GLLB-SC predicts that 10H-silicon carbide (space group P3m1) (at a pressure of 10 GPa) has a mean electron mass of 0.47 m_e. When SiC (α, P63mc) at ambient pressure is measured, the electron mass is 0.6 m_e (averaged effective mass).

DFT-LDA predicts that ScB₂N₃ (space group C2/m) (lattice parameters set to AlB₂N₃ values) (remark: doubtful: the cells may differ in a second way, such as a distortion that only some of them made, so their differences needn't come from the stated change) has a mean electron mass of 0.86 m_e.

DFT (PBEsol) gives Al₄SeS₃ (space group P3m1) (lattice parameters set to Ga₄SeS₃ values) a mean electron mass of 0.48 m_e.

r2SCAN meta-GGA gives Sn7GeO8 (space group Cm) a mean electron mass of 0.35 m_e.

DFT (PBEsol) gives an ultrathin sheet of HfSn₃Se₆S₂ (-1.5% in-plane biaxial strain) (remark: doubtful: the gap is so narrow that the bands may be inverted) a mean electron mass of 0.43 m_e.

SCAN predicts that Ga₂Al₂P₃As (space group Amm2) (remark: doubtful: the result may have an error that comes from the set-up or the analysis) has a mean electron mass of 0.29 m_e.

r2SCAN+D3(BJ) predicts that B₂NP (space group Amm2) (at a pressure of 2 GPa) has a mean electron mass of 0.42 m_e.

DFT (PBE) predicts that Sr₃AlAs₃ (space group Cmce) (-1.5% uniaxial deformation along [100]) has a mean electron mass of 0.51 m_e.

vdW-DF-cx gives WSSe (space group Cm) (+1.5% uniaxial deformation along [010]) a mean electron mass of 0.51 m_e.

DFT-LDA gives GeSi₄C₅ (space group I4̄) (-3% uniaxial deformation along [110]) a mean electron mass of 0.30 m_e.

DFT (PBEsol) gives RbSbF₆ (rubidium hexafluoroantimonate) (space group R3̄) (-1.2% (101̄0) biaxial strain) a mean electron mass of 0.84 m_e.

WC predicts that Ga₂AlPAs₂ (space group P3m1) has a mean electron mass of 0.06 m_e.

DFT-LDA gives MgCd2ZnTe4 (space group P3m1) a mean electron mass of 0.10 m_e.

DFT (PBEsol) predicts that Rb₂BiCuCl₆ (space group Fm3̄m) has a mean electron mass of 0.38 m_e.

DFT (PBEsol) predicts that Sr3Bi2O8 (space group R-3m) (on the lattice of Sr3V2O8) has a mean electron mass of 0.22 m_e.

DFT-LDA gives Si₂GeO₆ (space group C222) (-1% (001) biaxial strain) a mean electron mass of 0.54 m_e.

r2SCAN meta-GGA gives Ta₂O₅ (tantalum(V) oxide) (space group Cmmm) (remark: doubtful) a mean electron mass of 0.43 m_e.

WC predicts that an ultrathin sheet of InGaS₂ (+1% in-plane biaxial strain) has a mean electron mass of 0.21 m_e.

r2SCAN+D4 gives Hg₁₁Ga₄P₄Cl₁₆ (space group C2/m) (-2% uniaxial deformation along [001]) a mean electron mass of 0.67 m_e.

TPSS gives AlBN₂ (space group R3m) (+2% equibiaxial strain in (0001), other strain components zero) a mean electron mass of 0.41 m_e.

DFT (PBEsol) predicts that B₂CS (space group R3m) (at a pressure of 3 GPa) has a mean electron mass of 0.35 m_e.

DFT (PBEsol) gives an ultrathin sheet of CuInP₂Se₆ (copper indium selenophosphate) (uniaxially strained by +2% along a shortest lattice vector, transverse dimensions unchanged) a mean electron mass of 0.16 m_e.

PBE+D3(BJ) predicts that GeSi₃O₈ (space group P2/m) (-2.4% uniaxial deformation along [100]) has a mean electron mass of 0.47 m_e.

DFT (PBEsol) gives LaLuAl₂O₆ (space group I4̄2m) a mean electron mass of 0.71 m_e.